Simulation summary

Calculations on the (010) surface of Ni3P2Cl2 in C2/m (4.7 Å film) with optB88-vdW yield a work function of 4.86 eV.

With LDA, we obtain for Sc2AlInN4 in Pmm2 a highest zone-centre vibration of the computed cell of 674.7 cm⁻¹.

With vdW-DF-cx, we obtain for the (110) CoCuAl2 surface in P4/mmm (10.2 Å film) a density of states within about 0.2 eV of the Fermi level of 0.478 states/eV per atom and a largest spin moment on one atom of 0.557 μB.

Calculations on the (11-20) BaSrF4 surface in R-3m (8.6 Å film) with LDA yield an ionization energy of 6.47 eV.

With PBEsol, we obtain for the (11-20) CuZn surface in R-3m (6.6 Å film) a mean distance to the nearest neighbour of 2.500 Å, a distance between the film's outermost nuclei of 5.314 Å and a shortest distance between two atoms of 2.445 Å.

With PBE0@PBE, we obtain for GaAl2As3 in P3m1 a calculated smallest direct gap of 2.571 eV.

Calculations on the (0001) NaBi3 surface in P63/mmc (8.4 Å film) with PBE+D3(BJ) yield a work function of 3.62 eV.

With PBEsol, we obtain for P substituting for O (site 3 of 3) in GeSn3O8 in Immm (1 in 16) (remark: doubtful: it includes the strain energy of another functional's geometry) a substitution energy of 6.09 eV.

Calculations on a substitutional Bi impurity at the Ge site (site 8 of 13) in SnGe13Si2 in P3m1 (1 in 39) with LDA yield a calculated gap between filled and empty levels of 0.000 eV.

Calculations on the (11-20) α-LiAlO2 surface in R-3m (4.2 Å film) with r2SCAN+D4 (remark: doubtful: it includes the strain energy of another functional's geometry) yield a surface energy of 2.64 J/m2.

Calculations on Ni2PtFe3 in C2/m with PBEsol (remark: doubtful: it includes the strain energy of another functional's geometry) yield an energy of formation of -0.02 eV/atom.

With PBEsol, we obtain for a 2D form of MoReSe4 in Cm (1 layer) a calculated band gap of 0.00 eV.